Simulation summary

HSE06 run on wurtzite Al0.75Sc0.25N with Ge on 6.25% of the cation sites and compensating vacancies on 2.08% of the cation sites, stress-free, one quasi-random Al32Sc12Ge3N48 cell, single domain (remark: not checked against measurements) finished: e33 = 2.16 C m⁻², e31 = -0.56 C m⁻², e15 = -0.28 C m⁻², e31,eff of a substrate-clamped thin film = -1.61 C m⁻²
RPBE//r2SCAN+rVV10 run on otherwise clean Si(001)-(2×1) with one subsurface Ga atom directly below the reaction site, reaction H* + H* → H2(g) (recombinative desorption) at the two atoms of one dimer (Si-H and Si-H), cell cross-section 2.36 nm² parallel to the surface (remark: not checked against measurements) finished: reaction energy to the separated products = 1.63 eV, energy change of reaction up to the adsorbed products = 1.65 eV, energy of desorption of the gaseous product = -0.02 eV
r²SCAN run on amorphous In-Zn-O with In:Zn = 5:1, In atom (neighbours O at 2.01, 2.14, 2.19 and 2.25 Å; H at 1.83 Å; nearest metal In at 3.22 Å; 1.83 Å from the defect) at an O vacancy holding one H (charge +1; as H on metal; the missing O was bonded to 3 In and 1 Zn; nearest metals In at 2.0 Å, Zn at 2.5 Å, In at 2.6 Å, In at 2.8 Å and In at 3.0 Å) (remark: such values missed their lab check, which had only other elements; a learned potential made the glass; the sign means little, as η is near 1) finished: QCC C_Q for In-115 = 193 MHz, quadrupolar asymmetry parameter η_Q = 0.94
r2SCAN molecular dynamics run on Si(111), with one CH3 on each top Si atom, recoil ejection of Si(CH3) from the surface, 8.971 eV center-of-mass recoil of Si(CH3) along the outward normal, with its Si atom 2.30 Å below the highest atom and 3 Si-Si bonds to the substrate, cell area 1.15 nm², T = 0 K, one trajectory finished: pull-back force on Si(CH3) at 8.43 fs = 3.49 eV/Å, pull-back force on Si(CH3) at 17.26 fs = 4.84 eV/Å, pull-back force on Si(CH3) at 29.26 fs = 4.56 eV/Å, pull-back force on Si(CH3) at 44.26 fs = 2.34 eV/Å, pull-back force on Si(CH3) at 65.26 fs = 0.75 eV/Å, pull-back force on Si(CH3) at 90.76 fs = 0.30 eV/Å
RPBE run on Si substituting for Co at the Σ3 (112)[1-10] symmetric tilt grain boundary in fluorite CoSi2, solute coverage 0.96 atoms/nm² (remark: not checked against measurements) finished: minimum E_seg with respect to an equivalent bulk CoSi2 site (negative if bound) = -0.46 eV
r2SCAN+rVV10 run on saturated AlN(10-10) with one Al–NH2 bond per topmost Al and one N–H bond per topmost N, band of the wag of NH2 bonded to Al and Mo (mixed with the twist of NH2 bonded to Al and Mo; one mode per cell) at the reacting site after the step N-H* + MoO2Cl2 → N-MoO2Cl* + HCl, cell covering 0.9 square nanometres (remark: the product may have lower forms) finished: harmonic frequency = 938 cm^-1, harmonic frequency of the deuterated isotopologue (D replacing H) = 736 cm^-1
ωB97M-V/C-PCM//B3LYP-D4 run on the aqueous cleavage of the Si-N bond of Si(SiH3)(NH2)2-NHSiH3 (a cluster model of silicon-rich nitride) by HF, 3 further explicit waters, etchant at 1 mol/L, a second alternative to the lowest path found, associative path (remark: this method missed its lab check; ωB97M-V's Si-N barriers are far below those from measured etch rates) finished: effective activation Gibbs energy at 25 °C (maximum rise above the lowest preceding minimum, reactants included) = 73.2 kJ/mol
CCSD(T)//ωB97X-D3(BJ) run on gaseous SiHFClBr, name: bromochlorofluorosilane (remark: not checked against measurements) finished: EA_adiab = 0.43 eV, anion vertical electron detachment energy (VEDE) = 2.59 eV
HSE06 run on missing O atom with 2 F atoms added, near the boundary of amorphous Al2O3 on amorphous InGaZnO4, a-InGaZnO4 side of interface 1, d = 6.4 Å (remark: one site in one model; the defect moves or rebonds away from this site; a lower structure may be missing; includes a wider rearrangement of the stack; not checked against measurements) finished: F binding energy, positive when bound, referenced to 2 separate F_i 6.3 Å into a-InGaZnO4, E_F at the CBM of a-InGaZnO4 = 0.91 eV
rev-vdW-DF2 with spin-orbit coupling run on 5-layer stack of BN in Ab Ca Bc Ab Ba stacking, site order: bottom to top, uppercase = anion (remark: not checked against measurements) finished: M-valley conduction band edge E_c relative to the vacuum level on the upper side = -2.021 eV, projected weight of the lowest-energy conduction band state on layer 1 from the bottom = 34 %, projected weight of the lowest-energy conduction band state on layer 2 from the bottom = 40 %, projected weight of the lowest-energy conduction band state on layer 3 from the bottom = 20 %, projected weight of the lowest-energy conduction band state on layer 4 from the bottom = 6 %, projected weight of the lowest-energy conduction band state on layer 5 from the bottom = 1 %
ωB97M-V//ωB97X-D3(BJ) run on gaseous La(iPrCp), name: (isopropylcyclopentadienyl)lanthanum (remark: a ground state's spin is unsure; spin-contaminated) finished: GS spin multiplicity = 1
r2SCAN+rVV10 run on Pca21-phase HfO2 doped with 3.12% Al and 3.12% Gd (cation-site basis) and containing 1.56% compensating O vacancies (O-site basis), zero stress, single Hf30AlGdO63 SQS cell, homogeneous polarization switching with polar and spacer layers interchanged (remark: this method missed its lab check; another path to the same state is lower; real films switch at far lower fields) finished: forward intrinsic coercive field (maximum-slope estimate from the switching path) = 15.5 MV/cm, intrinsic coercive field from the maximum slope of the switching path, backward = 12.1 MV/cm
r²SCAN run on vacant O site in amorphous In–Ga–Zn oxide (In:Ga:Zn = 1:1:4), Fermi level at the conduction band edge, relative to ½O2 (remark: a learned potential made the glass; not checked against measurements) finished: site-to-site variation (standard deviation) of ΔH_f for the defect with charge +2 = 0.60 eV
r2SCAN+rVV10 run on tetragonal (P42/nmc) ZrO2 with Si on 6.25% of the cation sites, clamped to the polar phase's (001) plane at +2% biaxial strain, in its own lowest orientation, one quasi-random Zr30Si2O64 cell (remark: not checked against measurements; the tetragonal cell is distorted, and is tetragonal only on average) finished: shortest pseudocubic lattice parameter = 5.014 Å, middle pseudocubic lattice parameter = 5.150 Å, largest pseudocubic lattice parameter = 5.412 Å
r2SCAN+rVV10//rev-vdW-DF2 run on CH3C(C)N adsorbed on the Co (0001) facet (remark: the same calculation in rev-vdW-DF2 missed its lab check) finished: formation energy E_f with respect to gaseous CH4, NH3 and H2 = 4.15 eV
scalar-relativistic r2SCAN run on oxygen–tungsten neutral-atom pair in isolation, lowest-energy state found, separate α and β spatial orbitals (remark: spin-contaminated, so the true ground state's may differ) finished: net unpaired electron count at an internuclear distance of 1 Å = 0.00, net unpaired electron count at an internuclear distance of 1.1 Å = 0.00, net unpaired electron count at an internuclear distance of 1.2 Å = 0.00, net unpaired electron count at an internuclear distance of 1.3 Å = 0.00, net unpaired electron count at an internuclear distance of 1.4 Å = 0.00, net unpaired electron count at an internuclear distance of 1.5 Å = 0.00
PBEsol + defect scattering theory run on MoSi2 [I4/mmm], Pt on Mo's site (remark: not checked against measurements; only the initial slope, as a whole at.% may add far less; may not be converged with the cell's size) finished: direction-averaged residual resistivity per atomic percent in the dilute limit = 140 μΩ cm per at.%
ωB97M-V//ωB97X-D3(BJ) run on gas-phase dissociation ZrF4(py)⁺ (in loosely held pieces) → ZrF4⁺ + pyridine, py: pyridine (remark: not checked against measurements) finished: dissociation energy at 0 K = 4.93 eV
PBE0-D3(BJ)//ωB97X-D3(BJ) run on gas-phase dissociative ionization e⁻ + YMe2(OH) → YMe(OH) + CH3⁺ + 2 e⁻ (remark: not checked against measurements) finished: thermodynamic energy threshold E_thr at 0 K = 12.63 eV
r2SCAN-D4//ωB97X-D3(BJ) run on gas-phase DEA reaction NiHCl + e⁻ → NiCl + H⁻ (remark: not checked against measurements) finished: thermodynamic energy threshold E_thr at 0 K = 2.03 eV
HSE06 on r2SCAN geometries run on amorphous In-Ga-Zn oxide (In:Ga:Zn = 1:2:1), O atom (bonded to 3 Ga; to 1 In and 2 Ga without the defect; 4.00 Å from the defect) at an O vacancy holding one H (charge +1; as H on metal; the missing O was bonded to 3 In and 1 Ga; nearest metals In at 1.9 Å, In at 2.5 Å, In at 2.6 Å, Ga at 2.7 Å and Zn at 3.0 Å) (remark: such values missed their lab check; a learned potential made the glass; includes a lasting rearrangement of the glass) finished: ¹⁷O quadrupolar coupling constant C_Q = 5.23 MHz
r²SCAN run on low-density a-InGaZnO4 model with ρ = 5.53 g·cm⁻³, H atom (of a hydroxyl; nearest O at 0.968 and 2.38 Å; its O has Ga at 1.95 Å (which has 4 O), Zn at 2.07 Å (5 O), Zn at 2.36 Å (5 O)) at interstitial H (charge +1; as a hydroxyl; nearest metals Ga at 2.3 Å, Zn at 2.6 Å, Zn at 2.9 Å, Zn at 3.6 Å and Zn at 3.6 Å) (remark: such values missed their lab check, which had only other elements; a learned potential made the glass; includes a lasting rearrangement of the glass) finished: C_Q (e²qQ/h) of ²H = 0.297 MHz, quadrupolar asymmetry parameter η_Q = 0.03
LC-ωPBE-D3(BJ)/SMD//B3LYP-D4 run on the aqueous cleavage of the Si-H bond of Si(BH3⁻)(SiH3)(OH)-H (a cluster model of silicon with boron) by water, 3 further explicit waters, in pure water, direct path with no adduct (remark: this method missed its lab check) finished: G(reactant complex) − G(separated reactants) at 25 °C = 18.6 kJ/mol, Gibbs energy of the activated complex minus that of the isolated reactants at 25 °C (Si–O formation and Si–H rupture with 3-fold hydrogen transfer) = 148.3 kJ/mol, free energy of the product complex with respect to the isolated reactants at 25 °C = -59.5 kJ/mol
HSE06 run on beta-trisilicon tetranitride, pair made of the H interstitial and Si-site Ti, charge 0, spin 1/2, about Cs symmetry, nucleus: Ti with 5 N at 1.91 to 2.54 Å and 1 H at 2.32 Å, part of the defect and with the most spin (remark: not checked against measurements) finished: C_Q(⁴⁷Ti) = 51.5 MHz, electric field gradient asymmetry parameter = 0.47